DFT results

formula  symmetry  system  functional  remark  oxygen-17 hyperfine interaction tensor eigenvalue closest to zero [MHz]  ¹⁷O HFC principal value A_ii (second largest in magnitude) [MHz]  oxygen-17 hyperfine interaction tensor eigenvalue farthest from zero [MHz]  core spin-polarisation contribution to A_iso(¹⁷O) [MHz]
rutile germania  P4_2/mnm, no. 136  Zn_Ge, charge +1, spin 3/2, about C2h symmetry, nucleus: O with 3 Ge at 1.89 to 1.90 Å, 2.62 Å from the atom with the most spin, mean of 4 alike  HSE06  -  0.55  0.74  -5.30  1.67
magnesium oxide  Fm-3m, no. 225  v_Mg-Sc_Mg complex, charge +2, spin 3/2, about C2v symmetry, nucleus: O with 6 Mg at 2.09 to 2.13 Å, 5.12 Å from the atom with the most spin, mean of 2 alike  HSE06  -  1.10  1.14  -4.34  1.48
sapphire (aluminum oxide)  -  Cr_Al, charge -1, spin 2, about C1 symmetry, nucleus: O with 3 Al at 1.80 to 1.92 Å and 1 Cr at 2.20 Å, 2.2 Å from the atom with the most spin  HSE06  -  -10.5  -10.7  -15.2  0.94
low quartz (silica)  -  Re_Si, charge 0, spin 1/2, about C2 symmetry, nucleus: O with 2 Si at 1.61 Å, 3.89 Å from the atom with the most spin, mean of 2 alike  HSE06  -  -0.12  -0.18  -1.00  0.12
ordered Hf0.5Zr0.5O2  Pc, no. 7  Y_Zr-Ta_Hf complex, polar orthorhombic phase, Hf and Zr in alternate (001) planes, charge -1, spin 1/2, about C1 symmetry, nucleus: O with 1 Ta at 2.04 Å, 1 Zr at 2.14 Å and 1 Hf at 2.16 Å, 2.04 Å from the atom with the most spin  HSE06  -  -3.41  7.33  8.31  0.96
o-hafnia  Pca2_1, no. 29  La_Hf, charge +2, spin 3/2, about C1 symmetry, nucleus: O with 3 Hf at 2.08 to 2.30 Å and 1 O at 2.26 Å, 2.79 Å from the atom with the most spin  HSE06  a lower, rearranged state exists; the ground state is unsure; the defect's images may have set the spin's place; the electron may be partly the host's own  7.88  8.54  -70.1  22.4
monoclinic zirconium dioxide  -  Te_O, charge -1, spin 1/2, on the O site with 3 Zr at a mean 2.09 Å, about C1 symmetry, nucleus: O with 4 Zr at 2.14 to 2.28 Å, 2.25 Å from the atom with the most spin  HSE06  -  -2.43  3.56  5.35  0.48
beta-gallium(III) oxide  C2/m, no. 12  v_O-In_Ga complex, charge +1, spin 1/2, on the Ga site with 4 O at a mean 1.84 Å and the O site with 3 Ga at a mean 1.91 Å, about Cs symmetry, nucleus: O with 4 Ga at 1.92 to 2.08 Å, 3.99 Å from the atom with the most spin  HSE06  this charge is never the stable one  -18.5  -18.9  -28.3  2.02